First-principles data

[r²SCAN ΔSCF on r²SCAN+rVV10 geometries] Ru(0001) (clean surface), Ru atom (bonded to 6 C, and to 3 Ru of the surface) of intact adsorbed (2,4-dimethylpentadienyl)(ethylcyclopentadienyl)ruthenium, surface coverage 0.99 nm⁻² (remark: its lab check passed, but had no case like this; partly dissociated, with a bond stretched by over 18%; less sure for a transition metal in a compound): Ru 3d5/2 XPS peak position on a Fermi-referenced binding-energy scale calibrated with one measured line = 279.77 eV, Ru 3d5/2 binding energy shift relative to the substrate peak = -0.22 eV, initial-state part of BE(Ru 3d5/2) − BE(substrate Ru 3d5/2) = -0.51 eV, screening component of the substrate-referenced ruthenium 3d5/2 binding-energy shift = 0.29 eV